First-principles data

Q: What does MS-B86bl give for Fe7MnN2 [I4/mmm]?
A: The DOS near EF (about ±0.4 eV) is 0.708 states/eV per atom, the spin polarisation in the vicinity of the Fermi level is -60.08 % and the maximum site-projected spin moment is 3.083 μB.